Calculated properties

Within transition-state theory on optB88-vdW//r²SCAN+rVV10, MoCl5 adsorbed on a full inhibitor layer of pentanenitrile (bound by BuCN → C5H8N* + ½ H2; 2.7 per nm²), less one molecule per cell, on clean W(110) (surface cell area 1.48 nm², p = 10 Pa) (remark: not checked against measurements; its electronic state is in doubt; with estimated vibrations) is found to have a log₁₀ of the equilibrium fractional surface coverage of the undissociated molecule at 400 °C, reactions excluded of 0.0.
TaCl5 adsorbed on a full inhibitor layer of (dimethylamino)trimethylsilane (bound by SiMe3(NMe2) + H* → SiC3H9* + C2H7N; 2.8 per nm²) on amorphous SiO2 with 4.1 OH/nm² (surface cell area 1.45 nm², p = 10 Pa) was studied in transition-state theory on r²SCAN+rVV10 (remark: not checked against measurements; one patch of a glass that a learned potential made; the slab has a lower form; with estimated vibrations), where its log₁₀ of the equilibrium fractional surface coverage of the undissociated molecule at 400 °C, reactions excluded equals -9.8.